Computed values

InAl5P6 [P3m1], neutral P vacancy (VP) (site 5 of 6), 48-atom supercell, elemental reference states by DFT-PBEsol -> E_f 3.94 eV
Pt3S2Se4 [P3m1], neutral Pt vacancy (VPt) (site 3 of 3), 36-atom supercell, elemental reference states by PET-OMAD-S (machine-learned potential) (remark: doubtful: it includes the strain energy of another functional's geometry) -> E_f 3.56 eV
Zn2La [Fd-3m], neutral Zn vacancy (VZn), 24-atom supercell, Zn-rich conditions by DFT-PBE (remark: doubtful) -> E_f 1.39 eV
In3Al3P2Sb4 [P3m1], neutral In vacancy (VIn) (next to 3 P and 1 Sb), 36-atom supercell, elemental reference states by SevenNet-l3i5 (machine-learned potential) -> E_f 2.27 eV
Zr2Ta5C7 [C2/m], neutral Zr vacancy (VZr), 28-atom supercell, elemental reference states by DFT-r2SCAN -> E_f 5.27 eV
ScTaCo2 [P4/mmm], neutral H at an interstitial site (H_i), 32-atom supercell, elemental reference states by DFT-r2SCAN (remark: doubtful: it includes the strain energy of another functional's geometry) -> E_f -0.58 eV
InGa3Te2S2 [P3m1], neutral H at an interstitial site (H_i), 32-atom supercell, elemental reference states by PBE+D4 (remark: doubtful: it includes the strain energy of another functional's geometry) -> E_f 1.07 eV
Ga4AlP3As2 [Cm], neutral P on the As site (PAs), 30-atom supercell, elemental reference states by PBE+D3(BJ) (remark: doubtful: it includes the strain energy of another functional's geometry) -> E_f -0.14 eV
AgPb [Pm-3m], neutral Ag vacancy, 32-atom cell, Ag-rich by LAK (remark: doubtful: it includes the strain energy of another functional's geometry) -> E_f -0.27 eV
ZrTaC2 [P4/mmm], neutral Ta on the Zr site (TaZr), 32-atom supercell, elemental reference states by MACE-MPA-0 (machine-learned potential) -> E_f 0.31 eV
HfZr3O8 [Pmm2], neutral Li interstitial, 24-atom cell, from the pure elements by DFT-PBE (remark: doubtful: it includes the strain energy of another functional's geometry) -> E_f 2.08 eV
Ta3NbN4O4 [Cm], neutral N vacancy (VN) (next to 2 Ta), 36-atom supercell, elemental reference states by DFT (LDA) (remark: doubtful: it includes the strain energy of another functional's geometry) -> E_f 4.48 eV
NbMoS2Se2 [P3m1], neutral Se vacancy (site 2 of 4), 36-atom cell, from the pure elements by optB88-vdW (remark: doubtful: it includes the strain energy of another functional's geometry) -> E_f 2.80 eV
LaYO3 [Cm], neutral O vacancy (VO) (site 1 of 3), referenced to the elemental phases, 30 atoms per supercell, biaxial ε∥ = +4.5% in (10-10) by DFT-PBE -> E_f 6.34 eV
In2GaAlO6 [P-6m2], neutral O vacancy (next to 1 Ga and 3 In), 30-atom cell, from the pure elements by DFT-PBEsol -> E_f 4.48 eV
α-SnSe [Pnma], neutral Se vacancy, 32-atom cell, Se-rich by DFT (LDA) (remark: doubtful: it includes the strain energy of another functional's geometry) -> E_f 2.39 eV
Ti2AlN MAX phase, neutral H at an interstitial site (H_i), 32-atom supercell, elemental reference states by SevenNet-l3i5 (machine-learned potential) -> E_f 0.12 eV
ZrNbN2 [P-6m2], neutral Nb vacancy (VNb), 36-atom supercell, elemental reference states by DFT-PBEsol -> E_f 3.68 eV
niggliite (PtSn), neutral O at an interstitial site (O_i), 32-atom supercell, Sn-rich conditions by MS2 (remark: doubtful: it includes the strain energy of another functional's geometry) -> E_f -0.25 eV
Re24Ti5 [I-43m], neutral Ti vacancy (VTi) (next to 15 Re and 1 Ti), 29-atom supercell, Re-rich conditions by DFT-PBEsol -> E_f 2.61 eV
Mo4S3Te5 [Pm], neutral native Mo interstitial (Mo_i), 24-atom supercell, elemental reference states by DFT (LDA) (remark: doubtful: it includes the strain energy of another functional's geometry) -> E_f 3.36 eV
C11b WSi2, neutral Si vacancy (VSi), 27-atom supercell, W-rich conditions by DFT-PBE (remark: doubtful: it includes the strain energy of another functional's geometry) -> E_f 1.98 eV
MgHfB4 [Pmmm], neutral B vacancy (VB) (site 1 of 2), 24-atom supercell, elemental reference states by TPSS (remark: doubtful: it includes the strain energy of another functional's geometry) -> E_f 2.75 eV
GaAlN2 [P3m1], neutral H interstitial, 36-atom cell, from the pure elements by WC (remark: doubtful: it includes the strain energy of another functional's geometry) -> E_f 3.08 eV